{"formula": "Y at the Σ13 symmetric tilt grain boundary of bcc Mo with boundary plane (510) and tilt axis [001]", "case": "one solute atom per 0.76 nm²", "xc": "RPBE", "remark": "the same calculation in r2SCAN missed its lab check", "lowest segregation energy, referenced to a substitutional site in bulk Mo (negative values favour segregation) [eV]": -2.13}
{"formula": "interfacial Sb at coincident Mo(110)/TiN(001)", "case": "substituting for Mo 1.0 Å from the interface plane, one solute atom per 0.84 nm², matched at 12:10 surface cells, rotated by 26.2°, TiN strained by -1.9% and -4.1%", "xc": "r2SCAN meta-GGA", "remark": "not checked against measurements; an idealized interface, with no sites tried inside the TiN", "segregation energy ΔE_seg from a bulk Mo substitutional site (negative if bound) [eV]": -0.30}